Simulation summary

DFT (r2SCAN) gives a substitutional In impurity at the Ge site in hexagonal Zr<sub>3</sub>Nb<sub>2</sub>Ge<sub>3</sub> (P6<sub>3</sub>/mcm, hexagonal) (1 in every 12 substituted) a substitution energy of 1.52 eV.
r2SCAN+SOC predicts that a substitutional Ge impurity at the Si site in tetragonal La<sub>2</sub>InSi<sub>2</sub> (P4/mbm, tetragonal) (1 in every 12 substituted) (remark: doubtful: it includes the strain energy of another functional's geometry) has a substitution energy of -0.26 eV.
r2SCAN+SOC gives Se substituting for S in alpha-SnS (Pnma) (1 in 16) (remark: doubtful: it includes the strain energy of another functional's geometry) a substitution energy of 0.14 eV.
MACE-MPA-0 (machine-learned potential) predicts that a substitutional Ca impurity at the Hf site in cotunnite hafnium oxide (1 in every 16 substituted) has a substitution energy of 5.54 eV.